## rock-salt PbSe (space group #225), silver in an interstitial position
r²SCAN+rVV10 results
Bader charge of the Ag atom (defect charge +1): 0.22 e

## orthorhombic PbZrO3, silver in an interstitial position
r2SCAN results
Bader charge of the Ag atom (defect charge +3): 1.00 e
Bader charge of the Ag atom (defect charge +1): 0.42 e
Bader charge of the Ag atom (defect charge -1): -0.25 e

## ordered In0.5Al0.5P (space group #115), silver substitutional on aluminum
r2SCAN results
Bader charge of the Ag atom (defect charge -2): 0.14 e